tantalum niobium phosphide TaNb2P3 [Amm2, no. 38]; PBE (remark: doubtful: it includes the strain energy of another functional's geometry); formation energy: -1.0 eV/atom
Al1 B1 N3 Sc1 [P3m1, no. 156]; r2SCAN; formation energy: -1.1 eV/atom
Ba3Y2O5F2 [I4/mmm]; LDA (remark: doubtful: it includes the strain energy of another functional's geometry); formation energy: -3.7 eV/atom
copper gold telluride CuAuTe [Cmcm, no. 63]; optB88-vdW; formation energy: 0.1 eV/atom
ordered Sn0.25Si0.75 [R3m, no. 160]; PBE; formation energy: 0.2 eV/atom
Cd3 S2 Te1 [P-3m1, no. 164]; PBE; formation energy: -0.4 eV/atom
Mg3As2 [Pn-3m]; r2SCAN; formation energy: -0.6 eV/atom; vs experiment: Mg3As2 (phase not stated): formation enthalpy = -88.8 kcal/mol (298 K)
N1 Si1 Ti2 [R-3m, no. 166]; r2SCAN; formation energy: -1.2 eV/atom
ordered Al0.5In0.5Sb [F-43m, no. 216]; SCAN (remark: doubtful: it includes the strain energy of another functional's geometry); formation energy: -0.2 eV/atom
Al1 As3 In4 Sb2 [Cm, no. 8]; PBE; formation energy: -0.2 eV/atom
Zr5Nb [Pmmm]; LDA; formation energy: 0.1 eV/atom
GeScSbS4 [I-4m2]; PET-OMat-S (machine-learned potential); formation energy: -0.7 eV/atom
B1 Cu2 Ga1 Te4 [I-4, no. 82]; vdW-DF-cx (remark: doubtful: it includes the strain energy of another functional's geometry); formation energy: 0.0 eV/atom
Mg2 O7 Sb2 [C2/m, no. 12]; LAK; formation energy: -2.1 eV/atom
Fe3CoPt3Ni5 [Pmmm]; MACE-MPA-0 (machine-learned potential); formation energy: -0.1 eV/atom
intermetallic Ta3Al [Pm-3n, no. 223]; rVV10; formation energy: -0.1 eV/atom; vs experiment: Ta3Al (phase not stated): formation enthalpy = -37.2 kJ/mol (298 K, Knudsen effusion mass spectrometry)